HfO2(001) (monoclinic, hydroxylated, bridging OH at 7.6 nm⁻²), surface O atom (bonded to 2 Hf, and to Hf of the adsorbate; accepting an H bond from O; 0.2 Å below the adsorbate-free surface's top heavy atom) beside intact adsorbed HfCp(NMe2)3, coverage 0.95 per nm² / r2SCAN+rVV10 (remark: partly dissociated, with a bond stretched by over 18%; at best metastable, as a reacted form is lower) / minimum O–Hf bond length: 2.10 angstrom / d_max(O–Hf): 2.12 angstrom / oxygen–hafnium bond distance to the adsorbate: 2.20 angstrom / H···A hydrogen-bond length (accepted from O): 1.69 angstrom